{"formula": "rhombohedral Er₂In₂S", "sg": "R3̄m", "xc": "r2SCAN", "N(E) within ~0.2 eV of EF [states/eV per atom]": 2.300, "DOS spin polarization near EF [%]": -72.83, "largest on-site spin moment [μB]": 2.576}
{"formula": "tetragonal Hf₂TaVC₄", "sg": "I4/mmm", "case": "fixed Hf₂TaNbC₄ cell", "xc": "rMS-RPBEl", "N(E) within ~0.2 eV of EF [states/eV per atom]": 0.414}
{"formula": "trigonal W₂TiSi₂C₅", "sg": "P3m1", "xc": "r2SCAN+SOC", "N(E) within ~0.2 eV of EF [states/eV per atom]": 0.436}
{"formula": "CaFe2Al3", "sg": "P4/mmm", "case": "+1.12% shear strain between [110] and [001]", "xc": "r2SCAN+SOC", "N(E) within ~0.2 eV of EF [states/eV per atom]": 0.516, "largest on-site spin moment [μB]": 2.381, "largest magnitude of the atomic orbital moment μL [μB]": 0.064}
{"formula": "trigonal TiPt₂Se₃Te₃", "sg": "P3m1", "case": "fixed HfPt₂Se₃Te₃ cell", "xc": "LDA", "N(E) within ~0.2 eV of EF [states/eV per atom]": 0.346}
{"formula": "TiW2N3", "sg": "Cm", "xc": "rev-vdW-DF2", "N(E) within ~0.2 eV of EF [states/eV per atom]": 0.328}
{"formula": "hexagonal ScHfN", "sg": "P6̄m2", "xc": "r2SCAN+SOC", "N(E) within ~0.2 eV of EF [states/eV per atom]": 0.365}
{"formula": "orthorhombic CaIrRh", "sg": "Imma", "case": "fixed SrIrRh cell", "xc": "optB88-vdW", "N(E) within ~0.2 eV of EF [states/eV per atom]": 1.052}
{"formula": "hexagonal Ti₃IrGa₅", "sg": "P6̄2m", "xc": "MS-PBEl", "N(E) within ~0.2 eV of EF [states/eV per atom]": 0.617}
{"formula": "orthorhombic RuIn₂", "sg": "Fddd", "xc": "WC", "N(E) within ~0.2 eV of EF [states/eV per atom]": 0.133}
{"formula": "MgAuP", "sg": "P4/nmm", "xc": "r2SCAN", "N(E) within ~0.2 eV of EF [states/eV per atom]": 0.071}
{"formula": "tetragonal Ni₅SiAs", "sg": "P4/mmm", "xc": "PBEsol", "N(E) within ~0.2 eV of EF [states/eV per atom]": 0.558}
{"formula": "orthorhombic IrCoGeSi", "sg": "Pmn2₁", "case": "fixed IrPdGeSi cell", "xc": "PBEsol", "N(E) within ~0.2 eV of EF [states/eV per atom]": 0.813}
{"formula": "tetragonal MgAg₂Cu", "sg": "I4/mmm", "case": "(110) in-plane biaxial strain of -2.4%", "xc": "LDA (VWN)", "N(E) within ~0.2 eV of EF [states/eV per atom]": 0.294, "average vF [10⁵ m/s]": 12.06}
{"formula": "Mn2As", "sg": "P4/nmm", "case": "+3% uniaxial strain along [100]", "experiment": "unstrained Mn2As (Cu2Sb (C38) type, P4/nmm): ordered moment 3.5 μB (for Mn, 298 K, B site, neutron diffraction)", "xc": "r2SCAN", "N(E) within ~0.2 eV of EF [states/eV per atom]": 0.527, "DOS spin polarization near EF [%]": -13.60, "largest on-site spin moment [μB]": 4.036}
{"formula": "monoclinic HfZr₂S₃Te₃", "sg": "Cm", "xc": "vdW-DF3-opt1", "N(E) within ~0.2 eV of EF [states/eV per atom]": 0.184}